Rb2Ca2SbBi (P4mm), +1.5% uniaxial strain along [100] | r2SCAN+D4 | E(ε) − E(0) 0.967 meV per atom | uniaxial stress σ (positive in tension) 0.497 GPa
KGeO6I (P312), +2.4% uniaxial strain along [1-100] | r2SCAN+D3(BJ) | E(ε) − E(0) 4.045 meV per atom | uniaxial stress σ (positive in tension) 3.755 GPa
C (Fd-3m), -1.5% biaxial strain in the (110) plane | LCBOP (force field) | E(ε) − E(0) 10.40 meV per atom | mean in-plane stress σ_∥ (positive = tensile) -20.47 GPa
infinite-layer CuCaO2, +0.75% uniaxial strain along [110] | PET-MAD-S 1.6 (machine-learned potential) | E(ε) − E(0) 0.666 meV per atom | uniaxial stress σ (positive in tension) 2.471 GPa
ordered Mg0.4Cd0.6S (R-3m), -1% biaxial strain in the (10-10) plane | DFT-r2SCAN | E(ε) − E(0) 1.898 meV per atom | mean in-plane stress σ_∥ (positive = tensile) -1.603 GPa
ordered AlP0.25As0.25Sb0.5 (R3m), +2.4% shear strain between [1-100] and [11-20] | SOGGA11 | E(ε) − E(0) 1.348 meV per atom | τ_shear 0.659 GPa
ordered Hf0.25Zr0.5Ti0.25O2 (P-42m), -1% biaxial strain in the (100) plane | PET-OMat-S (machine-learned potential) | E(ε) − E(0) 2.761 meV per atom | mean in-plane stress σ_∥ (positive = tensile) -4.096 GPa
ordered Sn0.5Ge2.5C (R3m), +0.75% biaxial strain in the (0001) plane | PET-OMAD-S (machine-learned potential) | E(ε) − E(0) 1.101 meV per atom | mean in-plane stress σ_∥ (positive = tensile) 1.210 GPa
In2AlNAs2 (I-4m2), +1% biaxial strain in the (001) plane, other dimensions held | PET-OMat-S (machine-learned potential) | E(ε) − E(0) 2.207 meV per atom | mean in-plane stress σ_∥ (positive = tensile) 1.532 GPa
Al3BN4 (P-43m), +0.5% biaxial strain in the (110) plane | r2SCAN+D4 | E(ε) − E(0) 0.780 meV per atom | mean in-plane stress σ_∥ (positive = tensile) 2.722 GPa
312 MAX phase Ti3C2Ge, +1.6% biaxial strain in the (0001) plane | SevenNet-l3i5 (machine-learned potential) | E(ε) − E(0) 6.862 meV per atom | mean in-plane stress σ_∥ (positive = tensile) 5.350 GPa
Li4SrSb2 (R-3m), +3% shear strain between [1-100] and [0001] | DFT-PBEsol | E(ε) − E(0) 1.260 meV per atom | τ_shear 0.593 GPa
Al5BN6 (P31m), +1% uniaxial strain along [0001] | DFT-PBEsol | E(ε) − E(0) 1.005 meV per atom | uniaxial stress σ (positive in tension) 3.519 GPa
TlPF6 (R-3m), +1.6% biaxial strain in the (0001) plane, other dimensions held | DFT (LDA) | E(ε) − E(0) 1.228 meV per atom | mean in-plane stress σ_∥ (positive = tensile) 1.072 GPa
Hg3Cd3Se5Te (P3m1), -1.5% biaxial strain in the (10-10) plane | Stillinger-Weber (force field) | E(ε) − E(0) 3.616 meV per atom | mean in-plane stress σ_∥ (positive = tensile) -1.352 GPa
Ir7NiTa4 (C2/m), +2% biaxial strain in the (001) plane, other dimensions held | PET-OMat-S (machine-learned potential) | E(ε) − E(0) 24.20 meV per atom | mean in-plane stress σ_∥ (positive = tensile) 11.94 GPa
Cd2SrRb2S4 (C2/m), +1% biaxial strain in the (001) plane | DFT-r2SCAN | E(ε) − E(0) 1.172 meV per atom | mean in-plane stress σ_∥ (positive = tensile) 0.639 GPa
cinnabar-type CdTe, +2.4% biaxial strain in the (10-10) plane, other dimensions held | Stillinger-Weber (force field) | E(ε) − E(0) 6.880 meV per atom | mean in-plane stress σ_∥ (positive = tensile) 1.413 GPa
ZnMg2O3 (Immm), +1.2% shear strain between [010] and [100] | DFT-r2SCAN | E(ε) − E(0) 0.573 meV per atom | τ_shear 1.624 GPa
wurtzite SiC, -1.5% biaxial strain in the (11-20) plane | GFN1-xTB (tight binding) | E(ε) − E(0) 7.480 meV per atom | mean in-plane stress σ_∥ (positive = tensile) -7.157 GPa
GeZr2S3Se3 (P3m1), +1.5% biaxial strain in the (10-10) plane, other dimensions held | r2SCAN+rVV10 | E(ε) − E(0) 2.782 meV per atom | mean in-plane stress σ_∥ (positive = tensile) 1.228 GPa
AgLaBaS3 (Cmcm), -1.5% uniaxial strain along [001] | MACE-MPA-0 (machine-learned potential) | E(ε) − E(0) 1.242 meV per atom | uniaxial stress σ (positive in tension) -0.998 GPa
CdLi2I4 (P-42m), +2.4% biaxial strain in the (001) plane, other dimensions held | DFT-PBEsol | E(ε) − E(0) 2.517 meV per atom | mean in-plane stress σ_∥ (positive = tensile) 0.483 GPa
BiLaNa2S4 (P2/m), +1.5% uniaxial strain along [100] | r2SCAN+D4 | E(ε) − E(0) 0.850 meV per atom | uniaxial stress σ (positive in tension) 0.738 GPa
AgBC4N4 (P-43m), +1.5% uniaxial strain along [111] | DFT (LDA) | E(ε) − E(0) 0.172 meV per atom | uniaxial stress σ (positive in tension) 0.187 GPa
anatase (TiO2), -0.8% uniaxial strain along [001] | DFT-r2SCAN | E(ε) − E(0) 0.277 meV per atom | uniaxial stress σ (positive in tension) -0.977 GPa
HgTe (F-43m), +1% uniaxial strain along [111] | SG4 | E(ε) − E(0) 0.540 meV per atom | uniaxial stress σ (positive in tension) 0.521 GPa
ZrS3 (P21/m), -2% uniaxial strain along [100] | GFN1-xTB (tight binding) (remark: doubtful: it relaxed to a cell whose proportions differ from the given one's by over 8%) | E(ε) − E(0) 2.756 meV per atom | uniaxial stress σ (positive in tension) -2.487 GPa
InScYN3 (Imm2), -1.5% biaxial strain in the (001) plane | DFT-r2SCAN | E(ε) − E(0) 7.679 meV per atom | mean in-plane stress σ_∥ (positive = tensile) -6.184 GPa
VCsOBrCl3 (P1), +2% biaxial strain in the (100) plane | DFT-r2SCAN | E(ε) − E(0) 0.880 meV per atom | mean in-plane stress σ_∥ (positive = tensile) 0.236 GPa
Ni4PdCo (Cmmm), +0.75% biaxial strain in the (001) plane | EAM (force field) | E(ε) − E(0) 0.672 meV per atom | mean in-plane stress σ_∥ (positive = tensile) 1.196 GPa
ordered Cd0.25Zn0.75O (R3m), -2.4% biaxial strain in the (11-20) plane | DFT-PBEsol (remark: doubtful: two programs disagree under PBEsol) | E(ε) − E(0) 8.097 meV per atom